First-principles data

formula & system & functional & remark & core-level Cl 2p3/2 binding energy (from the Fermi level, calibrated to one measured line) [eV] \\
\hline
bare CoSi2(111), ending in a Si-Co-Si trilayer & Cl atom (bonded to Ga) of intact adsorbed GaCl3, coverage 0.91 per nm² & r2SCAN ΔSCF on r2SCAN+rVV10 geometries & its lab check passed, but had no case like this; partly dissociated, with a bond stretched by over 18%; at best metastable, as a reacted form is lower & 198.45 \\